* low-density amorphous structure of InGaZnO4 at 4.75 grams per cubic centimetre, O atom (bonded to 2 Ga and 1 Zn; 2.76 Å from the defect) at an O vacancy holding one H (charge -1; as H on metal; the missing O was bonded to 2 In and 1 Ga; nearest metals Ga at 1.7 Å, In at 1.9 Å, Ga at 3.3 Å, Zn at 3.6 Å and In at 3.7 Å): HSE06 on r2SCAN geometries (remark: such values missed their lab check; a learned potential made the glass; it may ionize in a larger cell; metals trap two of the electrons, and in HSE06 such forms are almost never as stable as charge +1) quadrupole coupling C_Q of ¹⁷O 5.19 MHz
* Hf0.5Zr0.5O2 in the monoclinic P21/c phase with cation-site fractions of 3.12% Y and 3.12% Gd and a compensating O-site vacancy fraction of 1.56%, zero pressure, one Hf15Zr15YGdO63 SQS: r2SCAN+rVV10 mean static permittivity (at fixed strain) 18.2, lowest principal static permittivity (at fixed strain) 15.4, middle principal static permittivity (at fixed strain) 18.8, highest principal static permittivity (at fixed strain) 20.3
* gaseous Fe(iPr-amd), name: (N,N'-diisopropylacetamidinato)iron: ωB97M-V without VV10//ωB97X-D3(BJ) (remark: not checked against measurements; a ground state's spin is unsure) mean static electronic polarizability 24.3 Å³
* diamond cubic Si (Fd-3m), Mo on Si's site, charge -1, spin 1/2, about D2d symmetry, nucleus: Si with 4 Si at 2.35 to 2.36 Å, 4.51 Å from the atom with the most spin, mean of 8 alike: DD-PBE0 on HSE06 geometries (remark: the isotropic part lacks core polarization) isotropic ²⁹Si hyperfine coupling a 1.57 MHz, axial ²⁹Si hyperfine coupling b (A∥ = a + 2b) -0.20 MHz